Task: estimate the HSE06 result for a neutral Zn vacancy in Sc4Cu2ZnAl in R-3m (32-atom supercell).
Answer: density of states within about 0.4 eV of the Fermi level 0.550 states/eV per atom

Task: estimate the WC result for AgSbH6 in Fm-3m.
Answer: density of states within about 0.4 eV of the Fermi level 0.133 states/eV per atom

Q: What does HSE06 give for a Li substitutional on Zn (site 3 of 5) in Ca2Zn7In in C222 (1 out of 21)?
A: The density of states within about 0.4 eV of the Fermi level is 0.369 states/eV per atom.

Task: estimate the rev-vdW-DF2 result for a neutral Zn vacancy (site 3 of 3) in Cu6Zn6In in C2/m (26-atom supercell).
Answer: density of states within about 0.4 eV of the Fermi level 0.273 states/eV per atom

Task: estimate the PBEsol result for Cr3W4CN6 in P3m1.
Answer: density of states within about 0.4 eV of the Fermi level 0.623 states/eV per atom

Task: estimate the r2SCAN result for an I substitutional on Se in AgCu8Se6 in R-3 (1 out of 12).
Answer: density of states within about 0.4 eV of the Fermi level 0.506 states/eV per atom

Q: What does PBEsol give for Sc3MnAl3Si2 in P31m (remark: not the ground state)?
A: The density of states within about 0.4 eV of the Fermi level is 0.528 states/eV per atom, the spin polarisation near the Fermi level is -45.55 % and the largest spin moment on one atom is 1.631 μB.

Task: estimate the PBEsol result for a Fe substitutional on Co (next to 4 Co and 8 Pt) in Co5Pt3Pd2 in P4/mmm (Fe doping level: 10%).
Answer: density of states within about 0.4 eV of the Fermi level 1.138 states/eV per atom, spin polarisation near the Fermi level -61.38 %, net spin moment of the cell 23.23 μB and largest spin moment on one atom 2.991 μB

Task: estimate the PBEsol result for NbV5 in P2/m.
Answer: density of states within about 0.4 eV of the Fermi level 1.564 states/eV per atom

Task: estimate the HSE06 result for V7Ir in Im-3m.
Answer: density of states within about 0.4 eV of the Fermi level 0.914 states/eV per atom

Q: What does HSE06+D3(BJ) give for a neutral Sb-on-Te antisite (3-fold site) in BiSb2Te4 in R-3m (28-atom supercell) (remark: doubtful)?
A: The density of states within about 0.4 eV of the Fermi level is 0.357 states/eV per atom.

Q: What does r2SCAN give for Co2Ni2InSnSb2 in Pmm2?
A: The density of states within about 0.4 eV of the Fermi level is 0.693 states/eV per atom, the shear modulus (Hill average) is 56.21 GPa, the Young's modulus (Hill average) is 147.2 GPa, the energy of mixing from CoNiInSb and CoNiSnSb in the Pmma structure is 18.99 meV/atom, the Poisson's ratio (Hill average) is 0.310 and the longitudinal speed of sound in a polycrystal is 4.823 km/s.